Simulation summary

HSE06@PBE predicts that Cd₄SeTe₃ (Pm, No. 6) has a computed smallest valence-to-conduction band gap at the same k-point of 1.212 eV.
GW (G0W0@PBE) gives CaHF (F4̄3m, No. 216) a computed smallest valence-to-conduction band gap at the same k-point of 8.585 eV.
r2SCAN meta-GGA predicts that barium hydride (BaH₂) (Pnma, No. 62) has a computed smallest valence-to-conduction band gap at the same k-point of 3.839 eV.
PBE0@PBE gives a 2D sheet of BiSbSe₃ a computed smallest valence-to-conduction band gap at the same k-point of 1.880 eV.
r2SCAN meta-GGA gives magnesium zinc telluride (Mg₅ZnTe₆) (P31m, No. 157) a computed smallest valence-to-conduction band gap at the same k-point of 2.809 eV.
HSE06 hybrid DFT gives a 2D sheet of InSbSeTe₂ (keeping the BiSbSeTe₂ lattice) a computed smallest valence-to-conduction band gap at the same k-point of 0.491 eV.
GGA-PBEsol predicts that zinc-blende SiGe (under biaxial strain of -0.5% in the (001) plane) has a computed smallest valence-to-conduction band gap at the same k-point of 1.677 eV.
rev-vdW-DF2 predicts that tin zirconium titanium oxide (Sn₂ZrTiO₆) (Pmm2, No. 25) has a computed smallest valence-to-conduction band gap at the same k-point of 1.545 eV.